compound & case & functional & remark & energy relative to AbA BccB stacking [meV per unit cell] \\
\hline
a parallel bilayer of GaSe-type AlS on H-MoTe2 midway between AbA BccB and AbA CaaC stacking & sites lettered from the bottom, anions in capitals, strained to a common lattice & HSE06-D3(BJ) on r2SCAN+rVV10 geometries & not checked against measurements; sensitive to the layer spacing, which this method didn't relax & 28.02 \\